Simulation summary

formula; case; method; remark; E^f (q = 0) [eV]
interstitial N₂ in amorphous In-Zn-O (In:Zn = 1:1); site: beside a void, form at q = 0: N₂ molecule, metal bonds: none on either N, EC − EF = 0 eV, reference: N₂(g); HISS; "a learned potential made the glass; not checked against measurements; without dispersion; one site in one model"; 1.01